Simulation summary

S substituting for Si at the Σ5 (310)[001] symmetric tilt grain boundary in fluorite NiSi2, substituting on the most open Si site, one solute atom per 0.92 nm² / r²SCAN (remark: not checked against measurements) / segregation energy from substitutional solution in the NiSi2 bulk (negative when the solute is bound) -1.09 eV